DFT results

- SrCl2 (space group Pnnm, orthorhombic), on the lattice of CaCl2: DFT-r2SCAN avg. NN distance rNN 2.799 Å, average distance from the Sr site to its 6 nearest neighbors 2.800 Å
- Li4OI2, sheet, +2.25% biaxial strain in its plane: DFT-PBEsol avg. NN distance rNN 2.214 Å, separation of the outermost nuclei along the surface normal 4.641 Å, minimum first-shell coordination distance d_min of Li 1.836 Å, longest Li–X distance (X = first-shell neighbor) 2.052 Å